Calculated properties

Within r²SCAN, Y2AlSn in Amm2, no. 38 is found to have a states at the Fermi level per eV per atom of its element (Y 4d) of 0.97, a states at the Fermi level per eV per atom of its element (Al 3p) of 0.31, a states at the Fermi level per eV per atom of its element (Sn 5s) of 0.006 and a states at the Fermi level per eV per atom of its element (Sn 5p) of 0.16. ordered CdTe0.2S0.8 in R3m, no. 160 was studied in HSE, where its calculated band gap equals 0.62 eV. Experimentally, CdTe0.2S0.8 (alloy) has an optical gap of 2.0 eV (film, direct allowed transition, Tauc plot). BaBAsS4 in Pnma, no. 62 was studied in r²SCAN+rVV10, where its bulk over shear modulus equals 2.29, its longitudinal sound speed equals 3.87 km/s, its transverse sound speed equals 2.03 km/s, its mean sound speed equals 2.27 km/s, its Debye temperature equals 233 K and its minimum lattice thermal conductivity equals 0.52 W/(m K). Within r²SCAN, TaCuAl in Amm2, no. 38 is found to have a volume of 14.3 Å³ per atom.